Calculated properties

Formula; Symmetry; Case; Theory; Result
GaAl4AsSb4; Imm2; -; DFT-HSE06; theoretical smallest direct gap 1.321 eV
CdI2-type MgI2; No. 164; -; GLLB-SC; theoretical smallest direct gap 6.292 eV
Heusler AlFe2V; -; +1% biaxial strain in (001), no Poisson relaxation; DFT-r2SCAN; theoretical smallest direct gap 0.476 eV
C2H8ClN5O; No. 2; -; rVV10; theoretical smallest direct gap 4.286 eV
Hg2Zn2STe3; R3m; -; B1WC; theoretical smallest direct gap 0.387 eV
Nb6Mg3O11; No. 164; (10-10) biaxial strain, ε = -0.75%; DFT-HSE06; "theoretical smallest direct gap 1.720 eV; energy relative to the unstrained structure 1.753 meV per atom; average in-plane stress (σ_xx + σ_yy)/2 (tensile > 0) -2.909 GPa"
cubic antiperovskite SnCa3O; -; (110) biaxial strain, ε = +0.75%; PBE0; theoretical smallest direct gap 1.087 eV
C2H2Cl4; No. 14; -; DD-r2SCANH; theoretical smallest direct gap 8.840 eV
TiHf2Se6; No. 12; -; HSE06+D3(BJ); theoretical smallest direct gap 0.728 eV
ZnCdMgSe3; No. 186; -; DFT-HSE06; "theoretical smallest direct gap 2.131 eV; optical transition energy (median) 6.686 eV"
ZrCa2S2Se2; No. 139; -; DFT-HSE06; theoretical smallest direct gap 0.895 eV
TiSi4C5; No. 160; -1% strain applied along the [1-100] axis; mBJ; theoretical smallest direct gap 1.524 eV
PbB2ZrO6; No. 148; 8 GPa; DFT-r2SCAN; theoretical smallest direct gap 4.394 eV
PtC2O4; No. 14; -; r2SCANh; "theoretical smallest direct gap 2.564 eV; optical transition energy (median) 8.002 eV"
HfLuNO2; No. 74; 2.5 GPa; HSE06@PBE; theoretical smallest direct gap 1.876 eV
MgGe2I6; No. 12; -; DFT-HSE06; theoretical smallest direct gap 3.022 eV
C4H8N2S2; No. 15; 6 GPa; r2SCAN+D3(BJ); theoretical smallest direct gap 3.880 eV
CdSiCl6; No. 148; -; DFT-r2SCAN; theoretical smallest direct gap 3.027 eV
C2H9N5O7; P-1; -; HSE06+D3(BJ); theoretical smallest direct gap 3.047 eV
AlB4N5; I-4m2; -1% biaxial strain in the (100) plane; DFT-HSE06; "theoretical smallest direct gap 4.962 eV; energy relative to the unstrained structure 4.054 meV per atom; average in-plane stress (σ_xx + σ_yy)/2 (tensile > 0) -9.581 GPa"
C11H13ClN2O; P-1; +1% uniaxial strain along [100]; DFT (LDA); theoretical smallest direct gap 3.246 eV
AlCo2Ta2Sb; No. 122; -; DFT-HSE06; theoretical smallest direct gap 1.361 eV
PbBa3O4; No. 65; -; DFT-HSE06; "theoretical smallest direct gap 3.320 eV; directional harmonic mean hole mass ⟨1/m_h*⟩⁻¹ 0.692 mₑ"
Sb4SSeTe4; No. 8; -; HSEsol; theoretical smallest direct gap 0.671 eV